Computed values

We ran r2SCAN on HSE06 geometries on a defect pair of hafnium-site strontium and hafnium-site tungsten (SrHf–WHf) in monoclinic hafnium dioxide (charge +1, spin 1/2, about C1 symmetry, nucleus: W with 7 O at 1.80 to 2.24 Å, part of the defect, 3.87 Å from the atom with the most spin) (remark: transition-metal guests' couplings missed their lab check; this charge is never the stable one; the isotropic part lacks core polarization; in a test radical the isotropic part was over 25% off the all-electron value) and found that its b(¹⁸³W) (hyperfine tensor with A∥ = a + 2b) is 0.04 MHz.